Simulation summary

Task: estimate the r2SCAN+rVV10 result for MgCl2 in I-42d.
Answer: D_calc 1.98 g/cm^3 and cohesive energy per atom 3.58 eV/atom
Experiment gives MgCl2 (R-3m) a cohesive energy of 247 kcal/mol (total bonding energy per mole of formula units). Experiment gives MgCl2 (chloromagnesite, R-3m) a density of 2.339 g/cm³ (calculated from cell, X-ray).